First-principles data

compound & space group & method & small-sphere absorption in water over the 400–700 nm range [μm²/μm³] & small-sphere absorption in water over the 700–1350 nm range [μm²/μm³] \\
\hline
Ti$_{5}$Ta$_{2}$Nb & Fmm2 & r2SCAN & 13 & 4.9 \\
ZrAgZnIn & Pmmm & r2SCAN & 16 & 8.6 \\
Zr$_{2}$Co & Pnma & r2SCAN & 9.8 & 4.3 \\
Mg$_{4}$ZrRh$_{5}$ & P4/mmm & r2SCAN & 21 & 6.4 \\
Ru$_{3}$Pt$_{5}$ & P4/mmm & r2SCAN & 8.0 & 1.7 \\
monoclinic barium iridate & C2/m & r2SCAN & 8.1 & 7.3 \\
ZrTaSe4 & C2/m & r2SCAN+rVV10 & 20 & 6.6 \\
Ta$_{3}$S$_{4}$ & P6$_{3}$/m & r2SCAN & 14 & 3.2 \\
Ti$_{3}$WMo$_{2}$B$_{4}$ & Amm2 & r2SCAN & 11 & 4.2 \\
CaAgSb & P6$_{3}$/mmc & r2SCAN+rVV10 & 9.4 & 0.86 \\
La$_{4}$P$_{3}$ & R-3m & r2SCAN+rVV10 & 12 & 11 \\
SrNiAuSn$_{2}$ & P4/nmm & r2SCAN & 27 & 5.6 \\
Pd$_{2}$AuGa & P4/mmm & r2SCAN & 26 & 4.4 \\
Y$_{5}$Al$_{2}$As & I4/mcm & r2SCAN & 20 & 5.3 \\
Mn$_{2}$CrAl & P4/mmm & r2SCAN & 14 & 5.8 \\
La$_{3}$MgO & Imm2 & r2SCAN+rVV10 & 29 & 5.6 \\